Simulation summary

crystal, system, functional, remark, result
gaseous YCl2(NMe2), name: dichloro(dimethylamido)yttrium, G0W0@ωB97X-D3(BJ)//ωB97X-D3(BJ), not checked against measurements, "negative of the energy of occupied level 13 relative to vacuum, counted from the highest, degenerate levels grouped 23.1 eV; negative of the energy of occupied level 14 relative to vacuum, counted from the highest, degenerate levels grouped 23.6 eV; negative of the energy of occupied level 15 relative to vacuum, counted from the highest, degenerate levels grouped 27.3 eV; negative of the energy of occupied level 16 relative to vacuum, counted from the highest, degenerate levels grouped 33.1 eV"
gaseous Zr(NMe2)(OH)3, name: (dimethylamido)trihydroxozirconium, G0W0@ωB97X-D3(BJ)//ωB97X-D3(BJ), not checked against measurements, "negative of the energy of occupied level 13 relative to vacuum, counted from the highest, degenerate levels grouped 16.1 eV; negative of the energy of occupied level 14 relative to vacuum, counted from the highest, degenerate levels grouped 16.5 eV; negative of the energy of occupied level 15 relative to vacuum, counted from the highest, degenerate levels grouped 19.7 eV; negative of the energy of occupied level 16 relative to vacuum, counted from the highest, degenerate levels grouped 22.7 eV; negative of the energy of occupied level 17 relative to vacuum, counted from the highest, degenerate levels grouped 26.9 eV; negative of the energy of occupied level 18 relative to vacuum, counted from the highest, degenerate levels grouped 29.6 eV"
gaseous HfMe(NMe2)2, name: bis(dimethylamido)(methyl)hafnium, G0W0@ωB97X-D3(BJ)//ωB97X-D3(BJ), not checked against measurements, "negative of the energy of occupied level 13 relative to vacuum, counted from the highest, degenerate levels grouped 15.4 eV; negative of the energy of occupied level 14 relative to vacuum, counted from the highest, degenerate levels grouped 15.5 eV; negative of the energy of occupied level 15 relative to vacuum, counted from the highest, degenerate levels grouped 16.0 eV; negative of the energy of occupied level 16 relative to vacuum, counted from the highest, degenerate levels grouped 19.9 eV; negative of the energy of occupied level 17 relative to vacuum, counted from the highest, degenerate levels grouped 21.0 eV; negative of the energy of occupied level 18 relative to vacuum, counted from the highest, degenerate levels grouped 22.8 eV"
gaseous Ru(CO)3(NH3), name: amminetricarbonylruthenium, G0W0@ωB97X-D3(BJ)//ωB97X-D3(BJ), not checked against measurements, "negative of the energy of occupied level 13 relative to vacuum, counted from the highest, degenerate levels grouped 29.6 eV; negative of the energy of occupied level 14 relative to vacuum, counted from the highest, degenerate levels grouped 33.8 eV"